First-principles data

ferroelectric orthorhombic hafnium oxide, nearest-neighbor Ti(Hf)–Al(Hf) pair, most stable geometry for each charge state | r²SCAN (remark: not checked against measurements) | lowest principal value of the elastic dipole (positive if it expands the crystal) (charge -1, Fermi level at the valence band top) -15.0 eV | middle principal value of the elastic dipole (positive if it expands the crystal) (charge -1, Fermi level at the valence band top) -5.5 eV | highest principal value of the elastic dipole (positive if it expands the crystal) (charge -1, Fermi level at the valence band top) 0.2 eV
transfer of one chlorine atom from Al(CH3)2Cl* to the surface, leaving Al(CH3)2*, on RhAl(110) (Al/Rh-terminated, 7.9 preadsorbed CH3/nm²), 1.01 nm² of surface per periodic cell | harmonic transition-state theory on rev-vdW-DF2 (remark: this method missed its lab check on clean surfaces' barriers; the saddle has no imaginary mode on a rigid slab; the layer rearranges into a higher form than its reference, and a lower one may exist; may be too fast, as any rise to the separated fragments isn't counted) | log10 of the forward rate constant in s⁻¹ (200 °C) -15.2 | log10 of the forward rate constant in s⁻¹ (300 °C) -10.7 | log10 of the forward rate constant in s⁻¹ (400 °C) -7.6 | log10 of the reaction probability per collision from the gas (300 °C, if the layer doesn't block it) -23.3
wurtzite gallium nitride (No. 186), nearest-neighbor Li(Ga)–Al(Ga) pair, total magnetic moment 2 μB for q = 0 and 1 μB for q = -1 | HISS + one-dimensional multiphonon theory with HSE06 coupling (remark: from an extrapolated curve; near or past the s-wave limit, so it only shows fast capture; such values missed their lab check badly, and real capture can be far faster) | direct multiphonon capture cross-section at 300 K (hole capture at charge -1) 4.1e-13 cm²
a-SiO2 with 4.1 surface OH sites per nm², band of the bend of OH bonded to Si (mixed with the Si-O stretch of OH bonded to Si; the lower in wavenumber of 2 such; 2 modes per cell) at the reacting site after the step O-H* + SiMe3Cl → O-SiMe3* + HCl, cell covering 1.5 square nanometres | r2SCAN+rVV10 (remark: such values missed their lab check in r2SCAN+rVV10; one small patch, and a learned potential made the glass; the product may have lower forms) | harmonic wavenumber (intensity-weighted mean) 914 cm-1
zircon-type hafnium silicate, Cu(Hf) center, charge -2, spin 1/2, about C2v symmetry, nucleus: Cu with 4 O at 2.06 to 2.11 Å, part of the defect and with the most spin | PBEsol on HSE06 geometries (remark: transition-metal guests' couplings missed their lab check; much of the isotropic part may be the PAW potential's error; the orbital term is left out, and may be large) | isotropic ⁶³Cu hyperfine coupling a -203 MHz
In3AlAs4 (No. 215), Re(In) center, chemically ordered alloy | r2SCAN+rVV10 with HSE06 band edges (remark: spin-orbit coupling matters here, and is left out; less sure for a partly filled d or f shell; a charge may not be stable) | transition level above valence band (+2/+1) 0.21 eV | transition level below conduction band (+2/+1) 0.82 eV
Ga2O3 (amorphous), Ga atom (bonded to 5 O; 3.78 Å from the defect) at an O vacancy holding two H (charge 0; as two H on metals; the missing O was bonded to 3 Ga; nearest metals Ga at 1.8 Å, Ga at 1.9 Å, Ga at 2.0 Å, Ga at 2.8 Å and Ga at 3.2 Å) | r²SCAN (remark: such values missed their lab check; a learned potential made the glass) | quadrupole coupling C_Q of ⁷¹Ga -15.7 MHz | field-gradient asymmetry η 0.76
Ru(0001), with a quarter layer of O in hcp hollows (2×2), band of the W-O stretch of O bonded to Ru and W (one mode per cell) at the reacting site after the step WF6 → WF5* + F*, 1.0 nm² cell | r2SCAN+rVV10 (remark: not checked against measurements; the product may have lower forms) | infrared intensity (per cell, field normal to the surface) 28 km/mol
all-amorphous HfO2-on-Al2O3 stack, O atom (bonded to 4 Al at 1.81 to 2.11 Å; 3.9 Å into the amorphous Al2O3 from the interface) in a stack | PBEsol ΔSCF on HSE06 geometries (remark: atoms' shifts narrowly missed their lab check; one small model of the interface) | core-level O 1s binding-energy shift (relative to the mean line inside the amorphous Al2O3) 0.60 eV | initial-state part of the O 1s shift (relative to the mean line inside the amorphous Al2O3) 0.58 eV | final-state (screening) part of the O 1s shift (relative to the mean line inside the amorphous Al2O3) 0.02 eV
an As vacancy near the interface of HfO2 on Ga-terminated GaAs(001), 4.7 Å into the GaAs from interface 1, the upper cation-terminated (001) face of GaAs against HfO2, at a site bonded to 4 Ga | HSE06 (remark: one site in one model; one charge is only metastable; this method missed its lab check) | transition level above valence band of amorphous HfO2 (+3/+1) 1.97 eV | transition level below conduction band of amorphous HfO2 (+3/+1) 3.58 eV | transition level above valence band of GaAs (+2/+1) -0.35 eV | transition level below conduction band of GaAs (+2/+1) 1.60 eV | transition level above valence band of amorphous HfO2 (+2/+1) 1.81 eV | transition level below conduction band of amorphous HfO2 (+2/+1) 3.74 eV
mono-F-terminated Ge(111), one F per top-layer Ge, etch step (*Ge)3GeF + H2O(g) → (*Ge)2GeF(OH) + *GeH (H2O breaking the Ge-Ge back bond), simulation cell with a 1.25 nm² cross-section parallel to the surface | transition-state theory on HSE06-D3(BJ)//r2SCAN+rVV10 (remark: r2SCAN+rVV10 missed its lab check on barriers) | log10 of the rate of crossing the barrier in s⁻¹ (from the gas at 1 Torr, per free site, 25 °C) -22.8 | log10 of the rate of crossing the barrier in s⁻¹ (from the gas at 1 Torr, per free site, 250 °C) -12.2 | log10 of the rate of crossing the barrier in s⁻¹ (from the gas at 1 Torr, per free site, 600 °C) -6.3 | log10 of the rate constant of crossing the barrier in s⁻¹ (from the adsorbed state, 25 °C) -19.2 | log10 of the rate constant of crossing the barrier in s⁻¹ (from the adsorbed state, 250 °C) -5.8 | log10 of the rate constant of crossing the barrier in s⁻¹ (from the adsorbed state, 600 °C) 1.3
amorphous phase of ZrSiO4, one H2O molecule, energetically preferred site in one glass model, centered 2.28 Å from the nearest atom of the unperturbed network, closest approach H–O at 1.59 Å | PBE0-D3(BJ) on r2SCAN+rVV10 geometries (remark: not checked against measurements; a learned potential made the glass; bonds of the glass change; for the intact gas, which may also react with the glass) | solution energy (from the free gas, negative if bound) -1.12 eV